[PBEsol+SOC] TaMoTeSe3, sheet (remark: doubtful: it includes the strain energy of another functional's geometry): mixing energy relative to isostructural TaMoTe4 and TaMoSe4 sheets = -3.321 meV atom⁻¹